Li6GeCN2 (Imm2, No. 44) was studied in r²SCAN+rVV10, where its volume per atom equals 9.1 Å^3/atom.

Within r²SCAN+U, Na2MoSiF6 (Fm-3m) is found to have a volume per atom of 17.5 Å^3/atom.

Within DFT-r2SCAN, MgZrFe4 (F-43m, No. 216) is found to have a volume per atom of 14.4 Å^3/atom.

Within DFT-r2SCAN, PO2Cl3 (P2_1, No. 4) is found to have a volume per atom of 26.2 Å^3/atom.